DFT results

formula	space group	method	result
Ca₃Al₂Si₃O₁₂ garnet	-	r2SCAN	mean Bader charge (Ca) 1.60 e; mean Bader charge (Al) 2.61 e; mean Bader charge (Si) 3.31 e; mean Bader charge (O) -1.66 e
K₃Na₄Hg₄	Immm, #71	r2SCAN	mean Bader charge (K) 0.70 e; mean Bader charge (Na) 0.69 e; mean Bader charge (Hg) -1.21 e